Computed values

At the r²SCAN+rVV10 level, Ba2Ni2Ga in P-3m1 shows a volume of 28.3 Å³ per atom.

According to r²SCAN+rVV10, Li₂ZrI₆ in P3̄1m has a volume of 34.0 Å³ per atom.

According to DFT (PBEsol), Hf₆Os₇Al₁₆ in Fm3̄m has a volume of 15.8 Å³ per atom.

According to r2SCAN meta-GGA, HfFeSi in Pnma has a volume of 14.9 Å³ per atom.